{"compound": "bare Ru(0001)", "system": "reaction [C4H11O3P]* + Ru(chd)(CO)3 → [C4H11O3P]Ru(chd)(CO)2* + CO (Ru(chd)(CO)3 = tricarbonyl(1,3-cyclohexadiene)ruthenium) at a full inhibitor layer of butylphosphonic acid (bound by BuPO3H2 → PC4H10O3* + ½ H2; 5.7 per nm²), 1.57 nm² cell, gas at 10 Pa", "method": "transition-state theory on r2SCAN+rVV10", "remark": "not checked against measurements; from a constrained structure, not a true saddle; the final products' energy is unknown; the reference layer relaxed to a lower form; with estimated vibrations", "log10 of the net rate per site in s⁻¹ at 150 °C, for this reaction in the absence of competing ones": -92.4, "log10 of the net rate per site in s⁻¹ at 250 °C, for this reaction in the absence of competing ones": -75.5, "log10 of the net rate per site in s⁻¹ at 350 °C, for this reaction in the absence of competing ones": -64.0}
{"compound": "W (110), bare", "system": "reaction [I]* + HfCp(NMe2)3 → NMe2* + [I]Hf(C5H5)(NMe2)2 (HfCp(NMe2)3 = (cyclopentadienyl)tris(dimethylamido)hafnium) at a full inhibitor layer of iodoethane (bound by EtI → C2H4* + I* + ½ H2; 2.7 per nm²), 1.48 nm² periodic slab, gas held at 10 Pa", "method": "transition-state theory on optB88-vdW//r2SCAN+rVV10", "remark": "not checked against measurements; with estimated vibrations", "log10 of the net rate per site in s⁻¹ at 150 °C, for this reaction in the absence of competing ones": -17.7, "log10 of the net rate per site in s⁻¹ at 250 °C, for this reaction in the absence of competing ones": -15.7, "log10 of the net rate per site in s⁻¹ at 350 °C, for this reaction in the absence of competing ones": -14.3}
{"compound": "amorphous Si3N4 with 4.3 NH2 and 4.3 NH per nm²", "system": "reaction N-H* + RuCpEt(CO)2 → N-RuEt(CO)2* + CpH (RuCpEt(CO)2 = dicarbonyl(cyclopentadienyl)(ethyl)ruthenium) at a full inhibitor layer of acetylacetone (enol) (bound by Hacac + NH2* → C5H7O2* + NH3; 3.4 per nm²), less one molecule per cell,, 1.16 nm² cell, gas at 10 Pa", "method": "transition-state theory on HSE06-D3(BJ)//r2SCAN+rVV10", "remark": "not checked against measurements; an unconfirmed saddle; its edge-sharing tetrahedra may be unusually reactive; one patch of a glass that a learned potential made; the separated products may be too high; the slab has a lower form; with estimated vibrations", "log10 of the net rate per site in s⁻¹ at 150 °C, for this reaction in the absence of competing ones": -25.8, "log10 of the net rate per site in s⁻¹ at 250 °C, for this reaction in the absence of competing ones": -21.2, "log10 of the net rate per site in s⁻¹ at 350 °C, for this reaction in the absence of competing ones": -18.1}
{"compound": "Cu (111), bare", "system": "reaction Hf(NMe2)4 → C8H23HfN4* + H* (by C-H scission; Hf(NMe2)4 = tetrakis(dimethylamido)hafnium) at a full inhibitor layer of hexafluoroacetylacetone (enol) (bound by Hhfac → C5HO2F6* + ½ H2; 2.7 per nm²), 1.48 nm² periodic slab, gas held at 10 Pa", "method": "transition-state theory on r2SCAN+rVV10", "remark": "not checked against measurements; assumes that the H is carried off; the inhibitors move aside, over an unknown barrier; with estimated vibrations", "log10 of the net rate per site in s⁻¹ at 150 °C, for this reaction in the absence of competing ones": -8.4, "log10 of the net rate per site in s⁻¹ at 250 °C, for this reaction in the absence of competing ones": -7.8, "log10 of the net rate per site in s⁻¹ at 350 °C, for this reaction in the absence of competing ones": -7.4}
{"compound": "amorphous SiO2 with 4.1 OH per nm²", "system": "reaction [CH3O3S]* + MoCl5 → Cl* + [CH3O3S]MoCl4 at a full inhibitor layer of methanesulfonic acid (bound by MeSO3H + OH* → CH3SO3* + H2O; 3.4 per nm²), less one molecule per cell,, 1.45 nm² cell, gas at 10 Pa", "method": "transition-state theory on rev-vdW-DF2//r2SCAN+rVV10", "remark": "not checked against measurements; a higher saddle may lie on the way; from a constrained structure, not a true saddle; one patch of a glass that a learned potential made; the slab has a lower form; with estimated vibrations", "log10 of the net rate per site in s⁻¹ at 250 °C, for this reaction in the absence of competing ones": -6.0, "log10 of the net rate per site in s⁻¹ at 400 °C, for this reaction in the absence of competing ones": -4.9, "log10 of the net rate per site in s⁻¹ at 550 °C, for this reaction in the absence of competing ones": -4.2}
{"compound": "bare C54-TiSi2(001)", "system": "reaction Hf(NMe2)4 → Hf(NMe2)3* + NMe2* (Hf(NMe2)4 = tetrakis(dimethylamido)hafnium) at a full inhibitor layer of trimethoxy(propyl)silane (bound by Si(nPr)(OMe)3 → SiC5H13O2* + CH3O*; 1.3 per nm²), 1.57 nm² cell, gas at 10 Pa", "method": "transition-state theory on rev-vdW-DF2//r2SCAN+rVV10", "remark": "not checked against measurements; from a constrained structure, not a true saddle; the slab has a lower form; with estimated vibrations", "log10 of the net rate per site in s⁻¹ at 150 °C, for this reaction in the absence of competing ones": -23.5, "log10 of the net rate per site in s⁻¹ at 250 °C, for this reaction in the absence of competing ones": -20.4, "log10 of the net rate per site in s⁻¹ at 350 °C, for this reaction in the absence of competing ones": -18.4}
{"compound": "a-HfO₂ slab with 6.7 surface OH per nm²", "system": "reaction O-H* + HfCp(NMe2)3 → O-Hf(C5H5)(NMe2)2* + HNMe2 (HfCp(NMe2)3 = (cyclopentadienyl)tris(dimethylamido)hafnium) at a full inhibitor layer of iodoethane (bound by EtI → C2H5* + I*; 1.7 per nm²), 1.19 nm² periodic slab, gas held at 10 Pa", "method": "transition-state theory on r2SCAN+rVV10", "remark": "not checked against measurements; a spectator ligand has slipped on or left its metal; from a constrained structure, not a true saddle; one patch of a glass that a learned potential made; with estimated vibrations", "log10 of the net rate per site in s⁻¹ at 150 °C, for this reaction in the absence of competing ones": -4.2, "log10 of the net rate per site in s⁻¹ at 250 °C, for this reaction in the absence of competing ones": -4.8, "log10 of the net rate per site in s⁻¹ at 350 °C, for this reaction in the absence of competing ones": -5.2}
{"compound": "amorphous Al2O3 with 7.2 OH per nm²", "system": "reaction WCl5 → WCl4* + Cl*, 1.11 nm² cell, gas at 10 Pa", "method": "transition-state theory on ωB97M-V//r2SCAN+rVV10", "remark": "r2SCAN+rVV10 missed its lab check on sticking probabilities; a higher saddle may lie on the way; an unconfirmed saddle; includes a surface proton's move; one patch of a glass that a learned potential made; other bonds change too; the adsorbed molecule has a nearly broken bond; the product can fall back, so it assumes a further step that takes 1 s; the product is barely a minimum; the slab has a lower form; with estimated vibrations", "log10 of the net rate per site in s⁻¹ at 150 °C, for this reaction in the absence of competing ones": -4.4, "log10 of the net rate per site in s⁻¹ at 250 °C, for this reaction in the absence of competing ones": -3.4, "log10 of the net rate per site in s⁻¹ at 350 °C, for this reaction in the absence of competing ones": -2.8, "log10 of the net rate per site in s⁻¹ at 450 °C, for this reaction in the absence of competing ones": -2.4}
{"compound": "TiN (100), bare", "system": "reaction [C2H5O]* + Mo(NtBu)2(NMe2)2 → NMe2* + [C2H5O]Mo(NtBu)2(NMe2) (Mo(NtBu)2(NMe2)2 = bis(tert-butylimido)bis(dimethylamido)molybdenum) at a full inhibitor layer of ethanol (bound by EtOH → C2H5O* + ½ H2; 6.7 per nm²), 1.78 nm² periodic slab, gas held at 10 Pa", "method": "transition-state theory on optB88-vdW//r2SCAN+rVV10", "remark": "not checked against measurements; from a constrained structure, not a true saddle; the final products' energy is unknown; with estimated vibrations", "log10 of the net rate per site in s⁻¹ at 150 °C, for this reaction in the absence of competing ones": -56.6, "log10 of the net rate per site in s⁻¹ at 250 °C, for this reaction in the absence of competing ones": -47.2, "log10 of the net rate per site in s⁻¹ at 350 °C, for this reaction in the absence of competing ones": -40.8}
{"compound": "Cu₂O(100) with bridging OH at an areal density of 5.6/nm², standing in for copper's native oxide", "system": "reaction [C4H9O3P]H* + Hf(NMe2)4 → [C4H9O3P]Hf(NMe2)3* + HNMe2 (Hf(NMe2)4 = tetrakis(dimethylamido)hafnium) at a full inhibitor layer of butylphosphonic acid (bound by BuPO3H2 + OH* → PC4H10O3* + H2O; 5.6 per nm²), 1.43 nm² periodic slab, gas held at 10 Pa", "method": "transition-state theory on r2SCAN+rVV10", "remark": "not checked against measurements; from a constrained structure, not a true saddle; the final products' energy is unknown; with estimated vibrations", "log10 of the net rate per site in s⁻¹ at 150 °C, for this reaction in the absence of competing ones": -62.0, "log10 of the net rate per site in s⁻¹ at 250 °C, for this reaction in the absence of competing ones": -51.2, "log10 of the net rate per site in s⁻¹ at 350 °C, for this reaction in the absence of competing ones": -43.8}
{"compound": "hydroxylated monoclinic ZrO₂ (1̄11) surface with a bridging OH density of 4.5 nm⁻²", "system": "reaction O-H* + Hf(NMe2)4 → O-Hf(NMe2)3* + HNMe2 (Hf(NMe2)4 = tetrakis(dimethylamido)hafnium) at a full inhibitor layer of (dimethylamino)trimethylsilane (bound by SiMe3(NMe2) + H* → SiC3H9* + C2H7N; 3.0 per nm²), less one molecule per cell,, 1.33 nm² periodic slab, gas held at 10 Pa", "method": "transition-state theory on r2SCAN+rVV10", "remark": "not checked against measurements; with estimated vibrations", "log10 of the net rate per site in s⁻¹ at 150 °C, for this reaction in the absence of competing ones": -1.5, "log10 of the net rate per site in s⁻¹ at 250 °C, for this reaction in the absence of competing ones": -2.4, "log10 of the net rate per site in s⁻¹ at 350 °C, for this reaction in the absence of competing ones": -3.0}
{"compound": "H/Si(110) (1 H on each first-layer Si)", "system": "reaction Si-H* + SiCl4 → Si-Cl* + SiHCl3, 1.25 nm² periodic slab, gas held at 10 Pa", "method": "transition-state theory on ωB97M-V//r2SCAN+rVV10", "remark": "r2SCAN+rVV10 missed its lab check on sticking probabilities", "log10 of the net rate per site in s⁻¹ at 150 °C, for this reaction in the absence of competing ones": -21.5, "log10 of the net rate per site in s⁻¹ at 250 °C, for this reaction in the absence of competing ones": -17.4, "log10 of the net rate per site in s⁻¹ at 350 °C, for this reaction in the absence of competing ones": -14.5, "log10 of the net rate per site in s⁻¹ at 450 °C, for this reaction in the absence of competing ones": -12.4}
{"compound": "a-Ta₂O₅ slab with 4.7 surface OH per nm²", "system": "reaction O-H* + HfCl4 → O-HfCl3* + HCl at a full inhibitor layer of acetic acid (bound by AcOH + OH* → C2H3O2* + H2O; 3.9 per nm²), less one molecule per cell,, 1.27 nm² periodic slab, gas held at 10 Pa", "method": "transition-state theory on optB88-vdW//r2SCAN+rVV10", "remark": "not checked against measurements; one patch of a glass that a learned potential made; other bonds change too; the slab has a lower form; with estimated vibrations", "log10 of the net rate per site in s⁻¹ at 150 °C, for this reaction in the absence of competing ones": 4.2, "log10 of the net rate per site in s⁻¹ at 250 °C, for this reaction in the absence of competing ones": 4.1, "log10 of the net rate per site in s⁻¹ at 350 °C, for this reaction in the absence of competing ones": 4.1}
{"compound": "a-Si₂N₂O (NH₂: 1.7 nm⁻², OH: 3.4 nm⁻², NH: 3.4 nm⁻²)", "system": "reaction N-H* + Ru(EtCp)2 → N-Ru(EtCp)* + EtCpH (Ru(EtCp)2 = bis(ethylcyclopentadienyl)ruthenium), 1.18 nm² periodic slab, gas held at 10 Pa", "method": "transition-state theory on optB88-vdW//r2SCAN+rVV10", "remark": "r2SCAN+rVV10 missed its lab check on sticking probabilities; an upper limit; its edge-sharing tetrahedra may be unusually reactive; one patch of a glass that a learned potential made; the slab has a lower form; with estimated vibrations", "log10 of the net rate per site in s⁻¹ at 150 °C, for this reaction in the absence of competing ones": -16.9, "log10 of the net rate per site in s⁻¹ at 250 °C, for this reaction in the absence of competing ones": -12.8, "log10 of the net rate per site in s⁻¹ at 350 °C, for this reaction in the absence of competing ones": -10.0, "log10 of the net rate per site in s⁻¹ at 450 °C, for this reaction in the absence of competing ones": -8.3}
{"compound": "(2×1)-O/Mo(110) with 1/2 ML of O at 3-fold sites", "system": "reaction Hf(NMe2)4 → Hf(NMe2)3* + NMe2* (Hf(NMe2)4 = tetrakis(dimethylamido)hafnium), 1.12 nm² periodic slab, gas held at 10 Pa", "method": "transition-state theory on rev-vdW-DF2//r2SCAN+rVV10", "remark": "this method missed its lab check on sticking probabilities; from a constrained structure, not a true saddle; the adsorbed molecule has a nearly broken bond; with estimated vibrations", "log10 of the net rate per site in s⁻¹ at 150 °C, for this reaction in the absence of competing ones": -24.7, "log10 of the net rate per site in s⁻¹ at 250 °C, for this reaction in the absence of competing ones": -17.5, "log10 of the net rate per site in s⁻¹ at 350 °C, for this reaction in the absence of competing ones": -12.7, "log10 of the net rate per site in s⁻¹ at 450 °C, for this reaction in the absence of competing ones": -10.8}
{"compound": "a-InGaZnO₄ slab with 6.9 surface OH per nm²", "system": "reaction O-[C3H9Si]* + MoO2Cl2 → O-MoO2Cl* + [C3H9Si]Cl at a full inhibitor layer of (dimethylamino)trimethylsilane (bound by SiMe3(NMe2) + H* → SiC3H9* + C2H7N; 3.4 per nm²), 1.16 nm² periodic slab, gas held at 10 Pa", "method": "transition-state theory on rev-vdW-DF2//r2SCAN+rVV10", "remark": "not checked against measurements; one patch of a glass that a learned potential made; the slab has a lower form; with estimated vibrations", "log10 of the net rate per site in s⁻¹ at 250 °C, for this reaction in the absence of competing ones": -20.6, "log10 of the net rate per site in s⁻¹ at 400 °C, for this reaction in the absence of competing ones": -16.5, "log10 of the net rate per site in s⁻¹ at 550 °C, for this reaction in the absence of competing ones": -13.9}